At the r²SCAN level, As-doped Σ19 (116)[11̄0] symmetric tilt grain boundary in bcc Mo (most stable interstitial site, solute coverage of 1 atom per 0.61 nm²) (remark: this method missed its lab check) shows a segregation energy from a substitutional site in bulk Mo (negative if bound) of -1.77 eV.